We ran HSE06 on CsC2O2 (space group C2/m) and found that its calculated band gap is 4.24 eV.
When RuW₃ (space group Fm-3m) is calculated with LDA, the calculated band gap is 0.00 eV.
When Sr2AuO2Br (space group R-3m) is calculated with r2SCANh, the calculated band gap is 3.68 eV.
When ZnAgCuGeS₄ (space group I-4) (at the lattice parameters of CuAgZnSnS₄) is calculated with r2SCAN0, the calculated band gap is 2.40 eV.
We ran r2SCANh on ZnMg₂O₃ (space group Immm) and found that its calculated band gap is 4.55 eV.
When ScAlN2 (space group C2/m) is calculated with HISS, the calculated band gap is 3.30 eV.
When ZnCuSr₂O₄ (space group P4/mmm) (-1% biaxial strain parallel to (001)) is calculated with LDA, the calculated band gap is 0.00 eV.
When BeZnCd2S2Se2 (space group Pm) is calculated with HSE06, the calculated band gap is 2.60 eV.